DFT results

With r2SCAN, we obtain for the (10-12) face of hexagonal TbNiSiH₂ [P6₃/mmc] (no spin) an electron work function of 3.99 eV.
Calculations on the (171) surface of V3Ni9Cu2 [Cmmm] with r2SCAN yield an electron work function of 4.95 eV.
With r2SCAN, we obtain for the (20-21) face of hexagonal ScSn₂ [P6₂22] an electron work function of 3.80 eV.
Calculations on the (100) face of monoclinic Sc₅Rh₂ [C2/c] with r2SCAN yield an electron work function of 2.82 eV.
With r2SCAN, we obtain for the (10-17) face of rhombohedral TiTa₄Re₄Os [R-3m] an electron work function of 4.49 eV.
Calculations on the (150) surface of ScGe2 [Cmcm] with LDA yield an electron work function of 4.38 eV.
With r2SCAN, we obtain for the (221) face of orthorhombic Co₅Al₃ [Cmmm] an electron work function of 4.87 eV.
With r2SCAN, we obtain for the (210) face of cubic ScRu₂Ga [Fm-3m] an electron work function of 4.05 eV.
With LDA, we obtain for the (001) face of orthorhombic BaLuYSn₂Se [Pmmn] an electron work function of 1.80 eV.
Calculations on the (110) face of orthorhombic ThCoGe₂ [Cmcm] (no spin) with r2SCAN yield an electron work function of 3.38 eV.
Calculations on the (100) face of tetragonal PtTlPb [P4/mbm] with r2SCAN+rVV10 yield an electron work function of 3.78 eV.
Calculations on the (0001) face of trigonal Nb₄Tl₂C₃ [P-3m1] with r2SCAN+rVV10 yield an electron work function of 4.36 eV.